First-principles data

Task: estimate the HSE06 result for a neutral Hf vacancy (6-fold site) in Hf3Co4Si4 (Immm) (33-atom cell, from the pure elements) (remark: doubtful: it includes the strain energy of another functional's geometry).
Answer: formation enthalpy 4.31 eV

Q: What does PBEsol give for a (110) slab of tetragonal Y₂IrIn (P4/mmm) (4.9 Å film)?
A: The surface energy σ is 1.05 J/m2.

Q: What does DD-PBE0 give for rhombohedral Cu₃AgAl₄O₈ (R-3m)?
A: The computed electronic band gap is 3.49 eV.

Task: estimate the vdW-DF2 result for monoclinic Ti₆CoNi₅ (C2/m) (remark: doubtful: it includes the strain energy of another functional's geometry).
Answer: formation enthalpy -0.35 eV/atom